SiCl4 adsorbed on H-terminated Ge(111), with one H on each top Ge atom, molecular adsorption, coverage 0.80 nm⁻²; r2SCAN+rVV10; shortest non-bonded adsorbate Cl to surface H distance: 3.09 Å; maximum change in Si–Cl bond length upon adsorption: 0.001 Å
In-Ga-O in the amorphous phase (In:Ga at. ratio 3:1), O atom (bonded to 3 In and 1 Ga; 3.63 Å from the defect) at an O vacancy (charge 0; the missing O was bonded to 2 In and 1 Ga; nearest metals Ga at 1.6 Å, In at 2.0 Å, In at 2.6 Å, In at 2.9 Å and In at 3.7 Å); r2SCAN (remark: not checked against measurements; a learned potential made the glass; with the core hole its sign may differ); initial-state ΔBE(O 1s) vs. the O mean in the defect-free film: 0.46 eV; defect-induced initial-state shift in the O 1s binding energy of the same atom: -0.12 eV